compound & case & functional & remark & result \\
\hline
polar orthorhombic (space group No. 29) Hf$_{0.5}$Zr$_{0.5}$O$_2$ with Ge on 6.25% of cation sites and uncompensated V_O on 1.56% of the O sublattice & stress-free, Hf$_{15}$Zr$_{15}$Ge$_2$O$_{63}$ SQS supercell, one configuration & DFT (LDA) & not checked against measurements & mean static permittivity (at fixed strain) 25.0; mean optical permittivity 5.37; static permittivity along the long axis a (at fixed strain) 23.8; static permittivity along b (at fixed strain) 26.0; static permittivity along the polar axis c (at fixed strain) 25.3 \\
Hf-substituted rutile TiO$_2$ (6 Hf_Ti per 8-f.u. cell) & single quasi-random configuration, monoclinic Cm, ideal rutile axes a ≤ b, monodomain at 0 K, cell clamped at its zero-stress dimensions & DFT-PBEsol & the same calculation in r2SCAN+rVV10 missed its lab check; the cell is polar, so this may be a frozen ferroelectric's response; undoped rutile TiO2 comes out much too soft & mean static permittivity 38.1; static permittivity along a 37.4; static permittivity along b 37.4; static permittivity along c 39.4 \\
t-HfO$_2$:Gd (P42/nmc) with 6.25% Gd on the cation sublattice and 1.56% charge-compensating V_O on the O sublattice & epitaxial constraint: polar phase (001), biaxial strain 0%, orientation of lowest energy for this phase, 1 SQS, Hf$_{30}$Gd$_2$O$_{63}$ & DFT-r2SCAN & the same calculation in r2SCAN+rVV10 missed its lab check; the tetragonal cell is distorted, and is tetragonal only on average & mean static permittivity (at fixed strain) 28.3; static permittivity normal to the film (at fixed strain, with its fourfold axis in the film's plane) 30.6; lowest principal static permittivity (at fixed strain) 20.0; middle principal static permittivity (at fixed strain) 28.6; highest principal static permittivity (at fixed strain) 36.3 \\
P21/c monoclinic phase of ZrO$_2$ with Sc dopants at 6.25% of cation sites and charge-neutralizing O vacancies at 1.56% of sites & epitaxial constraint: polar phase (111), biaxial strain +3%, orientation of lowest energy for this phase, 1 SQS, Zr$_{30}$Sc$_2$O$_{63}$ & DFT (LDA) & not checked against measurements & mean static permittivity (at fixed strain) 20.7; static permittivity normal to the film (at fixed strain, with its long axis at about 55° to the film's normal, its twofold axis at about 55° to the film's normal and the normal within its obtuse angle) 20.8; mean optical permittivity 5.38; lowest principal static permittivity (at fixed strain) 17.4; middle principal static permittivity (at fixed strain) 21.6; highest principal static permittivity (at fixed strain) 23.0 \\
Ti-doped tetragonal ZrO$_2$ (P42/nmc) with 12.5% of the cation sites substituted & epitaxial constraint: polar phase (111), biaxial strain -2%, orientation of lowest energy for this phase, 1 SQS, Zr$_{28}$Ti$_4$O$_{64}$ & DFT-r2SCAN & the same calculation in r2SCAN+rVV10 missed its lab check; the tetragonal cell is distorted, and is tetragonal only on average & mean static permittivity (at fixed strain) 49.8; static permittivity normal to the film (at fixed strain, with its fourfold axis at about 55° to the film's normal) 57.6; lowest principal static permittivity (at fixed strain) 19.9; middle principal static permittivity (at fixed strain) 52.3; highest principal static permittivity (at fixed strain) 77.2 \\
P21/c-ZrO$_2$ & in-plane lattice fixed to the polar phase's (011) plane at -3% biaxial strain, most stable orientation of this phase & r²SCAN+rVV10 & not checked against measurements & mean static permittivity (at fixed strain) 20.6; static permittivity normal to the film (at fixed strain, with its long axis at about 45° to the film's normal, its twofold axis in the film's plane and the normal within its acute angle) 19.2; mean optical permittivity 4.85; lowest principal static permittivity (at fixed strain) 16.7; middle principal static permittivity (at fixed strain) 20.7; highest principal static permittivity (at fixed strain) 24.4 \\
t-Hf$_{0.5}$Zr$_{0.5}$O$_2$:Sr (P42/nmc) with 3.12% Sr on the cation sublattice and 1.56% charge-compensating V_O on the O sublattice & epitaxial constraint: polar phase (111), biaxial strain 0%, orientation of lowest energy for this phase, 1 SQS, Zr$_{16}$Hf$_{15}$SrO$_{63}$ & DFT-r2SCAN & the same calculation in r2SCAN+rVV10 missed its lab check; the tetragonal cell is distorted, and is tetragonal only on average & mean static permittivity (at fixed strain) 37.6; static permittivity normal to the film (at fixed strain, with its fourfold axis at about 55° to the film's normal) 38.6; lowest principal static permittivity (at fixed strain) 22.2; middle principal static permittivity (at fixed strain) 41.9; highest principal static permittivity (at fixed strain) 48.8 \\
Pca2₁ HfO$_2$ with 6.25% Al on cation sites, compensated by vacancies on 1.56% of O sites & stress-free, Hf$_{30}$Al$_2$O$_{63}$ SQS supercell, one configuration & DFT-HSE06 & - & mean static permittivity (at fixed strain) 22.4; static permittivity along the long axis a (at fixed strain) 18.6; static permittivity along b (at fixed strain) 23.3; static permittivity along the polar axis c (at fixed strain) 25.3 \\
t-HfO$_2$:Dy (P42/nmc) with 18.8% Dy on the cation sublattice and 4.69% charge-compensating V_O on the O sublattice & stress-free, Hf$_{26}$Dy$_6$O$_{61}$ SQS supercell, one configuration & DFT-HSE06 & the same calculation in r2SCAN+rVV10 missed its lab check; the tetragonal cell is distorted, and is tetragonal only on average; nearer to cubic than to tetragonal & mean static permittivity (at fixed strain) 27.9; lowest principal static permittivity (at fixed strain) 25.3; middle principal static permittivity (at fixed strain) 25.5; highest principal static permittivity (at fixed strain) 32.8 \\
perovskite (SrTiO$_3$)_4 cell with In occupying 1 and Ta occupying 1 of the Ti positions & most stable configuration found, fully relaxed, P1 symmetry, pseudocubic a ≤ b ≤ c, clamped single-domain values at 0 K & DFT (LDA) & the same calculation in r2SCAN+rVV10 missed its lab check; a very soft mode makes the permittivity uncertain along one axis; the cell is polar, so this may be a frozen ferroelectric's response; omits the quantum motion that keeps real SrTiO3 non-polar & mean static permittivity 109; static permittivity along a 96.2; static permittivity along b 155; static permittivity along c 74.3 \\
germanium-doped monoclinic ZrO$_2$, S.G. P21/c, 3.12% cation-site doping, 3.12% of O sites vacant and uncompensated & stress-free, Zr$_{31}$GeO$_{62}$ SQS supercell, one configuration & r²SCAN+rVV10 & not checked against measurements & mean static permittivity (at fixed strain) 19.6; mean optical permittivity 5.11; lowest principal static permittivity (at fixed strain) 16.4; middle principal static permittivity (at fixed strain) 20.3; highest principal static permittivity (at fixed strain) 22.2 \\
rutile TiO$_2$/SiO$_2$ (100) superlattice & 2 and 1 cation planes in turn, stress-free, space group Pnnm, the ideal rutile cell's axes, single domain at 0 K and fixed strain & DFT (LDA) & the same calculation in r2SCAN+rVV10 missed its lab check; undoped rutile TiO2 comes out much too soft & mean static permittivity 49.6; static permittivity normal to the layers 29.8; static permittivity along a 29.8; static permittivity along b 27.0; static permittivity along c 92.1 \\
tetragonal (P42/nmc) Hf0.5Zr0.5O2 with N on 1.56% of the anion sites and F on 1.56% of the anion sites & stress-free, Hf$_{16}$Zr$_{16}$O$_{62}$NF SQS supercell, one configuration & DFT (LDA) & the same calculation in r2SCAN+rVV10 missed its lab check; functionals disagree widely & mean static permittivity (at fixed strain) 47.9; lowest principal static permittivity (at fixed strain) 19.9; middle principal static permittivity (at fixed strain) 59.4; highest principal static permittivity (at fixed strain) 64.4 \\
cerium-doped HfO$_2$ in the polar Pca2_1 phase, Ce on 25% of cation sites & stress-free, Hf$_{24}$Ce$_8$O$_{64}$ SQS supercell, one configuration & r²SCAN+rVV10 & - & mean static permittivity (at fixed strain) 27.0; static permittivity along the long axis a (at fixed strain) 22.9; static permittivity along b (at fixed strain) 27.2; static permittivity along the polar axis c (at fixed strain) 30.8 \\
t-phase HfO$_2$ (space group P42/nmc) with 3.12 cation% In and 3.12 cation% Ta & stress-free, Hf$_{30}$InTaO$_{64}$ SQS supercell, one configuration & DFT-r2SCAN & the same calculation in r2SCAN+rVV10 missed its lab check; the tetragonal cell is distorted, and is tetragonal only on average; the cell is held, and may deform if free; linear only in small fields; functionals disagree widely & mean static permittivity (at fixed strain) 33.6; lowest principal static permittivity (at fixed strain) 18.8; middle principal static permittivity (at fixed strain) 32.1; highest principal static permittivity (at fixed strain) 49.9 \\
P21/c monoclinic phase of HfO$_2$ with Ba dopants at 3.12% of cation sites and charge-neutralizing O vacancies at 1.56% of sites & epitaxial constraint: polar phase (111), biaxial strain +1%, orientation of lowest energy for this phase, 1 SQS, Hf$_{31}$BaO$_{63}$ & r²SCAN+rVV10 & not checked against measurements & mean static permittivity (at fixed strain) 18.6; static permittivity normal to the film (at fixed strain, with its long axis at about 55° to the film's normal, its twofold axis at about 55° to the film's normal and the normal within its obtuse angle) 20.4; mean optical permittivity 4.72; lowest principal static permittivity (at fixed strain) 16.1; middle principal static permittivity (at fixed strain) 19.1; highest principal static permittivity (at fixed strain) 20.5 \\
Ge-substituted rutile TiO$_2$ (1 Ge_Ti per 16-f.u. cell) & stress-free, space group Fmmm, the ideal rutile cell's axes a ≤ b, single domain at 0 K and fixed strain & r²SCAN+rVV10 with PBEsol's Born charges and ε∞ & this method missed its lab check; functionals disagree over twofold along one direction; undoped rutile TiO2 comes out much too soft & mean static permittivity 214; static permittivity along a 179; static permittivity along b 179; static permittivity along c 284 \\
tetragonal (P42/nmc) Hf0.5Zr0.5O2 with Yb on 12.5% of the cation sites and compensating vacancies on 3.12% of the O sites & stress-free, one quasi-random Hf14Zr14Yb4O62 cell & r²SCAN+rVV10 & this method missed its lab check; the tetragonal cell is distorted, and is tetragonal only on average & mean static permittivity (at fixed strain) 31.8; lowest principal static permittivity (at fixed strain) 22.7; middle principal static permittivity (at fixed strain) 35.2; highest principal static permittivity (at fixed strain) 37.6 \\
P21/c monoclinic phase of ZrO$_2$ with La dopants at 6.25% of cation sites and charge-neutralizing O vacancies at 1.56% of sites & epitaxial constraint: polar phase (001), biaxial strain -3%, orientation of lowest energy for this phase, 1 SQS, Zr$_{30}$La$_2$O$_{63}$ & DFT (LDA) & not checked against measurements & mean static permittivity (at fixed strain) 19.2; static permittivity normal to the film (at fixed strain, with its long axis along the film's normal and its twofold axis in the film's plane) 16.9; mean optical permittivity 5.35; lowest principal static permittivity (at fixed strain) 16.8; middle principal static permittivity (at fixed strain) 19.8; highest principal static permittivity (at fixed strain) 21.0 \\
anatase TiO2 with 1 Be for Ti and 2 Ta for Ti in 8 formula units & lowest arrangement found, stress-free, space group P1, the ideal anatase cell's axes a ≤ b, single domain at 0 K and fixed strain & DFT-PBEsol & the same calculation in r2SCAN+rVV10 missed its lab check; the cell is polar, so this may be a frozen ferroelectric's response & mean static permittivity 41.3; static permittivity along a 47.6; static permittivity along b 55.0; static permittivity along c 21.4 \\
P21/c monoclinic phase of Hf$_{0.5}$Zr$_{0.5}$O$_2$ with Sc dopants at 6.25% of cation sites and charge-neutralizing O vacancies at 1.56% of sites & epitaxial constraint: polar phase (111), biaxial strain +2%, orientation of lowest energy for this phase, 1 SQS, Hf$_{15}$Zr$_{15}$Sc$_2$O$_{63}$ & DFT-PBEsol & not checked against measurements & mean static permittivity (at fixed strain) 20.3; static permittivity normal to the film (at fixed strain, with its long axis at about 55° to the film's normal, its twofold axis at about 55° to the film's normal and the normal within its obtuse angle) 20.6; mean optical permittivity 5.24; lowest principal static permittivity (at fixed strain) 17.1; middle principal static permittivity (at fixed strain) 21.4; highest principal static permittivity (at fixed strain) 22.5 \\
superlattice of alternating (111) layers of perovskite SrTiO$_3$ and BaTiO$_3$ & 1/1 cation-plane sequence, zero-stress R3m monodomain, pseudocubic convention a ≤ b ≤ c, fixed-strain response at 0 K & DFT-PBEsol & the same calculation in r2SCAN+rVV10 missed its lab check; functionals disagree over twofold along one direction; the cell is polar, so this may be a frozen ferroelectric's response; omits the quantum motion that keeps real SrTiO3 non-polar & mean static permittivity 112; static permittivity normal to the layers 63.3; static permittivity along a 112; static permittivity along b 112; static permittivity along c 112 \\
Sn-doped tetragonal HfO$_2$ (P42/nmc) with 25% of the cation sites substituted & stress-free, Hf$_{24}$Sn$_8$O$_{64}$ SQS supercell, one configuration & r²SCAN+rVV10 & this method missed its lab check; the tetragonal cell is distorted, and is tetragonal only on average & mean static permittivity (at fixed strain) 40.6; lowest principal static permittivity (at fixed strain) 15.8; middle principal static permittivity (at fixed strain) 45.0; highest principal static permittivity (at fixed strain) 61.1 \\
La-doped polar orthorhombic (Pca2_1) HfO$_2$ with La on 6.25% of cation sites, compensating vacancies on 1.56% and uncompensated vacancies on 3.12% of the O sites & stress-free, Hf$_{30}$La$_2$O$_{61}$ SQS supercell, one configuration & DFT-r2SCAN & not checked against measurements & mean static permittivity (at fixed strain) 23.2; mean optical permittivity 5.23; static permittivity along the long axis a (at fixed strain) 20.2; static permittivity along b (at fixed strain) 24.7; static permittivity along the polar axis c (at fixed strain) 24.7 \\